Within PBE0, a Li(i)-Ca(Hf) pair in baddeleyite-type hafnium oxide is found to have a binding energy Eb (energy released on pairing) for (Ca(Hf)–Li(i))¹⁻ from Ca(Hf)²⁻ + Li(i)¹⁺ of 0.78 eV.